First-principles data

FePtAu2 (P4mm)
functional: DFT-r2SCAN
m(Fe): 3.30 Bohr magnetons
m(Pt): 0.32 Bohr magnetons

PdPtGe (P63mc)
functional: DFT-r2SCAN
B_0: 166 GPa

Y4Ru2CuZn (R-3m)
functional: DFT-r2SCAN
lightness in the CIE L*a*b* color space: 75
CIE 1976 a* coordinate: 2
colour coordinate b*: -1
chroma in the CIE L*a*b* colour space: 2

Ag2PdF4 (I4/mmm)
functional: DFT-r2SCAN
r2SCAN band gap without spin-orbit coupling: 1.94 eV

Mn3Fe5 (Cmmm)
functional: DFT-r2SCAN
B_0: 122 GPa

Zr6Fe2N (P21/c)
functional: DFT-r2SCAN
maximum spin moment within an atomic sphere: 1.51 Bohr magnetons
stabilization energy of the best altermagnetic state over the best competing magnetic state: -38 meV per magnetic atom

Fr2LiEuAt6 (Fm-3m)
functional: r²SCAN+rVV10
number of 5d electrons per europium atom in filled states: 1.7
band center ε_5d − E_F of occupied Eu states: -2.82 eV
number of 4f electrons per europium atom in filled states: 6.6
band center ε_4f − E_F of occupied Eu states: -0.71 eV
number of 6p electrons per astatine atom in filled states: 5.4
band center ε_6p − E_F of occupied At states: -1.29 eV

K2OsO2(OH)4 (I4/mmm)
functional: DFT-r2SCAN
potassium electric field gradient (V_zz): 0.60 ×10²¹ V/m²
asymmetry parameter of the electric field gradient at K: 0.00
absolute value of eQV_zz/h at the potassium nucleus: 0.875 MHz
K NQR frequency ν_NQR (highest line): 0.437 MHz
hydrogen electric field gradient (V_zz): 4.56 ×10²¹ V/m²
asymmetry parameter of the electric field gradient at H: 0.02

YCoSn2 (P-1)
functional: DFT-r2SCAN
yttrium electric field gradient (V_zz): 2.92 ×10²¹ V/m²
asymmetry parameter of the electric field gradient at Y: 0.14
cobalt electric field gradient (V_zz): -1.92 ×10²¹ V/m²
asymmetry parameter of the electric field gradient at Co: 0.41
absolute value of eQV_zz/h at the cobalt nucleus: 19.5 MHz
Co NQR frequency ν_NQR (highest line): 4.10 MHz

C2H6NI2 (P-1)
functional: r²SCAN+rVV10
elastic constant C11: 33.2 GPa
elastic constant C12: 13.4 GPa
elastic constant C13: 9.8 GPa
elastic constant C22: 24.4 GPa
elastic constant C23: 6.7 GPa
elastic constant C33: 19.4 GPa

CoSbS2 (R-3m)
functional: DFT-r2SCAN
unscreened Drude plasma frequency ħω_p: 5.26 eV
minimum unscreened plasma energy over polarizations: 1.65 eV
lowest plasmon energy: 20.45 eV
interband absorption onset energy: 0.30 eV
percentage of solar radiation absorbed by an opaque slab: 43 %
visible light transmittance of a 10 nm film: 26 %

C2H14Mn2N2O10P2 (P1)
functional: r²SCAN+U+rVV10
elastic constant C45: 2.7 GPa
elastic constant C46: 2.3 GPa
elastic constant C56: 5.5 GPa

CuPdSe3 (P21/m)
functional: DFT-r2SCAN
mean atomic volume: 21 Å³ per atom

BaCu2Sn2 (C2/m)
functional: DFT-r2SCAN
mean atomic volume: 24 Å³ per atom

CoNbTe2 (P21/c)
functional: r²SCAN+rVV10
reflectivity at 450 nm: 43 %
reflectivity at 550 nm: 43 %
reflectivity at 633 nm: 42 %
reflectivity at 650 nm: 42 %

CoAl6Si2 (P-62m)
functional: DFT-r2SCAN
elastic constant C11: 217 GPa
elastic constant C12: 77.6 GPa
elastic constant C13: 42.6 GPa
elastic constant C33: 187 GPa
elastic constant C44: 60.3 GPa

La6Sb5Se (C2/m)
functional: r²SCAN+rVV10
selenium electric field gradient (V_zz): 0.16 ×10²¹ V/m²
asymmetry parameter of the electric field gradient at Se: 0.84

Ti4MnIr5 (P4/mmm)
functional: DFT-r2SCAN
λ at the reflectance dip: 730 nm
R_min at the reflectivity dip: 48 %

RbK2TcO4 (I-42m)
functional: DFT-r2SCAN
mean atomic volume: 19 Å³ per atom

CuZnS2 (P-4m2)
functional: DFT-r2SCAN
lightness in the CIE L*a*b* color space: 37
CIE 1976 a* coordinate: 9
colour coordinate b*: 13
chroma in the CIE L*a*b* colour space: 16

Mn4Ir7Ge6 (Im-3m)
functional: DFT-r2SCAN
absolute value of eQV_zz/h at the germanium nucleus: 39.9 MHz
Ge NQR frequency ν_NQR (highest line): 6.65 MHz

C9H19B10N (P-1)
functional: r²SCAN+rVV10
mean C Bader volume: 10.2 Å^3
mean H Bader volume: 8.6 Å^3
mean B Bader volume: 5.9 Å^3
mean N Bader volume: 16.4 Å^3

YPt9Al2 (P4/mmm)
functional: DFT-r2SCAN
resistivity–mean free path product along the worst axis: 22.6 ×10⁻¹⁶ Ω m²

MnH10C8O12 (P-1)
functional: r²SCAN+U+rVV10
pressure derivative of the band gap: -226 meV/GPa
calculated hydrostatic deformation potential of the gap (dE_g/dlnV): 5.08 eV
logarithmic volume derivative of the magnetic moment: 0.00
bulk modulus B: 22.5 GPa